Simulation summary

The reaction PH3 → PH2* + H* (opening one of the surface's Si-Si bonds) on Si(100)-(2×1), with one H on each dimer atom (1.18 nm² cell, gas at 10 Pa) was studied in transition-state theory on ωB97M-V//r2SCAN+rVV10 (remark: r2SCAN+rVV10 missed its lab check on sticking probabilities), where its Arrhenius activation energy of the surface reaction starting from the adsorbed state at 250 °C equals 1.78 eV, its log10 of the first-order rate constant for reaction of the adsorbed species, in s⁻¹, at 250 °C equals -5.8, its log k_b (base 10, backward reaction, s⁻¹) at 250 °C equals -5.9 and its log10 of the site-normalized forward reaction rate in s⁻¹ at 250 °C, treating the reaction as irreversible equals -13.9.

The reaction N-H* + HfCp(NMe2)3 → N-Hf(C5H5)(NMe2)2* + HNMe2 (HfCp(NMe2)3 = (cyclopentadienyl)tris(dimethylamido)hafnium) at a full inhibitor layer of pivalic acid (bound by tBuCOOH + NH2* → C5H9O2* + NH3; 3.4 per nm²), less one molecule per cell, on amorphous Si3N4 with 4.3 NH2 and 4.3 NH per nm² (1.16 nm² cell, gas at 10 Pa) was studied in transition-state theory on rev-vdW-DF2//r2SCAN+rVV10 (remark: not checked against measurements; from a constrained structure, not a true saddle; its edge-sharing tetrahedra may be unusually reactive; one patch of a glass that a learned potential made; the slab has a lower form; with estimated vibrations), where its Arrhenius activation energy of the surface reaction starting from the adsorbed state at 250 °C equals 4.05 eV, its log10 of the first-order rate constant for reaction of the adsorbed species, in s⁻¹, at 250 °C equals -28.0 and its log10 of the fraction of impinging molecules that react at 250 °C equals -40.9.